Computed values

| compound | system | theory | remark | result |
|---|---|---|---|---|
| C_O-F complex near the a-Al$_2$O$_3$/a-InGaZnO$_4$ interface | 6.3 Å from interface 2 on the amorphous InGaZnO$_4$ side | r2SCAN meta-GGA | one site in one model; the glass itself may hold the carrier; includes a wider rearrangement of the stack; the same calculation in HSE06 missed its lab check | transition level above valence band of amorphous InGaZnO4 (+4/+3) 0.58 eV |
| V_O + 2 H near the amorphous SiO$_2$/amorphous InGaZnO$_4$ interface, model 2 | 3.2 Å from interface 1 on the amorphous InGaZnO$_4$ side | TASK | one site in one model; the glass itself may hold the carrier; the passivant doesn't stay bonded at the defect; the defect moves or rebonds away from this site; an unsure charge correction; its depth differs with its charge; the same calculation in HSE06 missed its lab check | transition level above valence band of amorphous InGaZnO4 (+4/+2) 2.20 eV |